First-principles data

Crystal	System	Method	Remark	Ionization potential [eV]
CdMnCl4	two-dimensional crystal, in-plane strain: +2.4%, biaxial	hybrid DFT (HSE06)	-	7.9
InGaSeTe	sheet, +2.4% biaxial strain in its plane	DFT-PBEsol	doubtful	5.2
GeBi2Te4	two-dimensional crystal	hybrid DFT (HSE06)	doubtful	5.4
WMoS3Se	two-dimensional crystal, uniaxially strained in-plane by -0.8%, normal to a shortest lattice vector	DFT (LDA)	doubtful	6.1